trigonal SnPt2Se6 [P-3m1], under biaxial strain of +2% in the (0001) plane by r2SCAN+D3(BJ) → strain along the (0001) plane normal -3.390 %
MoReS3Se [P-6m2], +2% biaxial strain in the (0001) plane by PBE+D3(BJ) → strain along the (0001) plane normal -1.632 %